DFT results

RPBE//rev-vdW-DF2 gives surface-bound SiH3OCH3 on (210)-oriented HfSi (silicon termination, axial lengths b < c < a) (remark: the same calculation in rev-vdW-DF2 missed its lab check on binding energies) a Gibbs free energy change on adsorption (harmonic) at 200 °C and 10 Pa of 0.59 eV, a Gibbs free energy change on adsorption (harmonic) at 300 °C and 10 Pa of 0.86 eV and a Gibbs free energy change on adsorption (harmonic) at 400 °C and 10 Pa of 1.13 eV.
ωB97X-D3(BJ) predicts that gaseous RhH(SH)Cl(CO)2 has an electric dipole magnitude of 4.33 D.
r2SCAN meta-GGA predicts that an O atom (bonded to 1 In and 2 Ga; 3.60 Å from the defect) at interstitial H (charge -1; as a hydroxyl; nearest metals Ga at 2.4 Å, Ga at 2.5 Å, In at 2.6 Å, Ga at 3.0 Å and Ga at 3.1 Å) in amorphous In-Ga oxide (In:Ga = 1:5) (remark: such values missed their lab check; a learned potential made the glass; metals trap two of the electrons, and in HSE06 such forms are almost never as stable as charge +1) has a C_Q(¹⁷O) of 6.13 MHz and an EFG asymmetry parameter η of 0.39.
RPBE//rev-vdW-DF2 gives NbCl5 on Si-terminated NbSi2(10-12) with 7.8 Cl atoms per nm² preadsorbed (1.53 nm² cell) (remark: the same calculation in rev-vdW-DF2 missed its lab check on clean surfaces; the surface itself rearranges; the layer has a lower arrangement that the search missed) a chemisorption or physisorption energy (negative if bound) of 0.30 eV.
r2SCAN + T-matrix and Boltzmann transport gives In on Zn's site in ZnTe (F-43m) (charge +1, no free-carrier scattering, 1e20 defects/cm³) (remark: this method missed its lab check on dopants that give free carriers; the change in the bonds probably reaches beyond the atoms calculated) a lattice thermal conductivity at 300 K with defect scattering from the mass difference only of 16.6 W m-1 K-1.
RPBE on rescaled r2SCAN geometries gives a free-standing 2.9 nm thick (10-11) film of Ti (P63/mmc) (26 atomic layers, both faces Ti-terminated and cut 0.37 Å above the next layer, 300 K, current along [11-2-3]) (remark: not checked against measurements; functionals differ widely on its moments) a G_ball/W (ΔE_F = -0.2 eV) of 13.4 G₀/nm, a G_ball/W (ΔE_F = -0.1 eV) of 15.0 G₀/nm, a G_ball/W (ΔE_F = +0.1 eV) of 19.0 G₀/nm and a G_ball/W (ΔE_F = +0.2 eV) of 18.9 G₀/nm.
r2SCAN+rVV10 gives ZrCl4 on fluorinated r-GeO2(110) with terminal and bridging F densities of 5.6 and 5.6 nm⁻² (coverage 0.93 per nm², intact) an adsorbate net charge from Bader analysis of 0.06 e and an adsorption-induced change in vacuum level, ΔE_vac of 0.64 eV.
DD-PBE0 on HSE06 geometries predicts that Ga on Al's site next to La on Al's site in alpha-Al2O3 (R-3c) (charge +2, spin 1, about C1 symmetry, nucleus: Al with 6 O at 1.78 to 2.24 Å, 6.63 Å from the atom with the most spin) has a quadrupole coupling constant C_Q(²⁷Al) of -7.70 MHz and a Voronoi spin population of the atom of -0.007 electrons.
HSE06 hybrid DFT predicts that (V_N + F) near the interface of GaN(0001) with overlying HfO2 (1.5 Å into the GaN from interface 1, the Ga face, (0001), of GaN against HfO2) (remark: one site in one model; the defect moves or rebonds away from this site; includes a wider rearrangement of the stack; its depth differs with its charge; not checked against measurements) has a binding energy relative to an isolated F atom with the Fermi level at the conduction band minimum of GaN (positive = bound) of 3.67 eV.
transition-state theory on r2SCAN+rVV10 gives the reaction Mg-O + HF → Mg-F + H-O of one molecule with one Mg-O bond in glassy MgAl2O4 (at one 1.96 Å bond picked for a low transition state, with the attacked Mg bonded to 5 O, and the leaving O to 2 Al and 1 Mg at angles of 109° and 133° to the bond) (remark: not checked against measurements; a learned potential made the glass; other bonds change too; may be several orders of magnitude too high; the search is unsure in glasses with a metal; rough, as the saddle's unstable mode wasn't resolved; the attacked bond doesn't fully break; no tunnelling or back reaction) a lg r at 25 °C (reaction frequency r per bond in s⁻¹, gas uptake equilibrated at 1 bar) of 9.1.
r2SCAN+rVV10 predicts that the band of the wag of CH2 bonded to C and N (2 modes per cell) at the reacting site after the step O-H* + SiMe3(NC4H8) → O-SiMe2(NC4H8)* + CH4 on amorphous SiO2 with 4.1 OH per nm² (1.5 nm² cell) (remark: such values missed their lab check in r2SCAN+rVV10; one small patch, and a learned potential made the glass; the product may have lower forms) has an intensity-weighted harmonic frequency ΣI_iω_i/ΣI_i of 1356 cm^-1.
PBEsol on r2SCAN geometries gives vacancy-mediated migration of manganese in TiSi2 (Cmcm) (on Ti's site, paired with a vacancy of Ti, axes a < c < b, rich limits set by the pure elements or spontaneous vacancies, ignoring other compounds) (remark: the same calculation in r2SCAN missed its lab check; an upper bound; diffusion in real samples may be far faster) a diffusion activation energy at the equilibrium vacancy concentration under Ti-rich conditions of 7.46 eV and a diffusion activation energy at the equilibrium vacancy concentration under Si-rich conditions of 5.44 eV.
PBEsol on HSE06 geometries predicts that interstitial H (charge -1; 1.8 Å into the amorphous SiO2 from the interface; nearest its centre are H at 0.0 Å, Hf at 1.8 Å and O at 2.6 Å) in a stack of bilayer of a-HfO2 on top of a-SiO2 (remark: atoms' shifts narrowly missed their lab check; one small model of the interface) has an initial-state contribution to the defect-induced O 1s binding-energy shift ΔE_B, averaged over 2 atoms at a distance of 3.7 Å from the defect center of -0.32 eV and an initial-state Si 2p binding energy shift due to the defect, for a single atom 3.7 Å from the defect centre of -0.45 eV.
DD-PBE0 on HSE06 geometries predicts that Ge on Zr's site next to a vacancy of O in monoclinic ZrO2 (P21/c) (charge +1, spin 1/2, on the O site with 3 Zr at a mean 2.09 Å, about C1 symmetry, nucleus: O with 3 Zr at 2.10 to 2.20 Å, 2.45 Å from the atom with the most spin) (remark: this charge is never the stable one) has a Fermi contact hyperfine coupling a_iso of ¹⁷O of -22.7 MHz, a ¹⁷O anisotropic HFCC A_aniso (A∥ = A_iso + 2A_aniso) of -6.36 MHz and a Voronoi spin population of the atom of 0.046 electrons.
DFT (PBEsol) gives Ca migration by the interstitial mechanism in zinc-blende InP (F-43m) (path: the lowest for long-range travel, charge +2) (remark: a rival form or path lies close; the same calculation in r2SCAN missed its lab check) a pressure derivative of the migration barrier, dE_m/dP of 3.0 Å^3, a slope of migration energy vs. tensile biaxial strain in the (001) plane of -11 meV/%, a (∂E_m/∂ε)_min over orientations, uniaxial stress along [110], tension positive of -40 meV/% and a maximum strain derivative of the migration barrier over orientations, uniaxial stress along [110] (tensile strain positive) of 29 meV/%.
RPBE on r2SCAN geometries gives vacancy-mediated migration of copper in IrSi (Pnma) (on Si's site, paired with a vacancy of Si, axes b < a < c) (remark: not checked against measurements) a solute–vacancy binding energy (positive = attractive) of 0.28 eV.
ωB97M-V//ωB97X-D3(BJ) gives the reactant complex of the gas-phase oxidative addition RhCp + H2S → RhHCp(SH) (triplet) (remark: not checked against measurements) an enthalpy change from the free reactants at 298 K of -93.1 kJ mol⁻¹.
r2SCAN ΔSCF on HSE06 geometries gives an Al atom (bonded to 3 N at 1.81 to 1.82 Å; 2.4 Å from the defect's centre; 0.8 Å into the Al0.25Ga0.75N from the interface at the N face (000-1) of GaN) at an N vacancy (charge +3; 1.6 Å into the Al0.25Ga0.75N from the interface at the N face (000-1) of GaN) in a stack of pseudomorphic Al0.25Ga0.75N layer on a GaN(0001) substrate (remark: atoms' shifts narrowly missed their lab check; one small model of the interface; the alloy is an ordered stand-in; the frozen core made Al's shifts 12% off in test molecules) an Al 2p binding energy shift with respect to the same atom without the defect of 1.66 eV.
r2SCAN on HSE06 geometries gives a technetium substitutional on gallium in wurtzite GaN (charge +2, spin 1, about C3v symmetry, nucleus: Ga with 4 N at 1.92 to 2.02 Å, 3.24 Å from the atom with the most spin, mean of 6 alike) (remark: the isotropic part lacks core polarization; in a test radical the isotropic part was over 25% off the all-electron value) a ⁶⁹Ga isotropic hyperfine coupling of 34.0 MHz and a dipolar hyperfine coupling T(⁶⁹Ga) (A∥ = A_iso + 2T) of 3.26 MHz.
collision-limit rate theory on PW6B95-D3(BJ)//ωB97X-D3(BJ) gives the gas-phase ligand exchange SiH(N(CH3)2)3 + AlCl3 → SiHCl(N(CH3)2)2 + Al(N(CH3)2)Cl2 (remark: not checked against measurements; no saddle was found, and the real rate may be far lower; the pair may be trapped as a complex; a second search found a slower path, over a saddle) an upper-bound log₁₀[k_∞(100 °C)/(cm³ molec⁻¹ s⁻¹)] of -9.8, an upper-bound log₁₀[k_∞(200 °C)/(cm³ molec⁻¹ s⁻¹)] of -9.7, an upper-bound log₁₀[k_∞(300 °C)/(cm³ molec⁻¹ s⁻¹)] of -9.6 and an upper-bound log₁₀[k_∞(400 °C)/(cm³ molec⁻¹ s⁻¹)] of -9.6.
one-shot HSE06 on r2SCAN+rVV10 orbitals and geometries predicts that a free-standing (100) AlN slab (bct, P42/mnm) comprising 6 cation layers (indexed on a 5.3 × 5.3 × 3.1 Å cell, 2×1 cell, with 3 H2O taken up on each face per 33 Å² cell) (remark: not checked against measurements; sensitive to the arrangement of H) has a ΔIP vs. bare film (bulk VBM reference, mean of both surfaces) of -0.74 eV.
harmonic transition-state theory on r2SCAN+rVV10//rev-vdW-DF2 gives the reaction Ru(Me-amd)2(CO)2* → Ru(CH3NC(CH3)NCH2)(Me-amd)(CO)2* + H* on Ru(10-15) precovered with 10.6 B per nm² (1.69 nm² cell, Me-amd: N,N'-dimethylacetamidinate) (remark: the same calculation in rev-vdW-DF2 missed its lab check on clean surfaces' barriers; the surface itself rearranges; a bond is so stretched that an adsorbate may be little more than its pieces; the barrier may be far too high, as the path may not begin at the reactant's lowest pose; the search may have missed a lower arrangement of the layer; may be too fast, as any rise to the separated fragments isn't counted) a log₁₀ of the forward rate constant k_f (s⁻¹) at 200 °C of 5.7, a log₁₀ of the forward rate constant k_f (s⁻¹) at 300 °C of 6.8 and a log₁₀ of the forward rate constant k_f (s⁻¹) at 400 °C of 7.6.
r2SCAN with HSE06 band edges predicts that Rh on Al's site in Ga7AlAs8 (F-43m) (an ordered alloy, in the growth that favours it most, with chemical potentials relative to the elements of -1.3 eV for Rh and -1.03 eV for Al) (remark: the defect may not keep this charge in a larger cell; not checked against measurements) has a formation energy (charge -3, Fermi level at VBM) of 7.00 eV.
r2SCAN+rVV10 gives a top Mn atom (originally bonded to 5 Cl) carrying 2 Me2amd (the surface has 2 Cl fewer; Me2amd = N,N'-dimethylacetamidinate) on MnCl2 (10-14) (1.58 nm² cell) a Bader partial charge on the manganese atom of 1.43 e, a total ligand charge by Bader partitioning of -1.26 e, an outward shift of the Mn atom of 0.55 Å, a shortest manganese–surface bond length of 2.54 Å and a CN of Mn to the surface (remaining bonds, excluding ligands) of 2.